DFT results

Compound	System	Functional	Minimum Ga-C distance between adsorbate Ga and surface C [angstrom]
trimethylgallium adsorbed on clean TaC(100)	molecular adsorbate, areal density 0.78 nm⁻²	vdW-DF2	2.36